Simulation summary

a-SiO₂ (low density) containing one interstitial Ga atom, total cell charge 0, mean over cells of the lowest-energy site by DFT-r2SCAN (remark: this method missed its lab check; the glass is a bond-switching model) → first-neighbour distance of the Ga atom 2.89 angstrom